SnCd2Se2Te [P3m1] by r²SCAN => DOS near E$_{F}$ (about ±0.2 eV) 0.116 states/eV per atom
MgEr [Pm-3m] by GGA-PBEsol => DOS near E$_{F}$ (about ±0.2 eV) 3.573 states/eV per atom, mean Fermi speed 0.941 10⁵ m/s, spin polarization around the Fermi energy -73.41 %, largest atomic spin magnetic moment 2.421 μ_B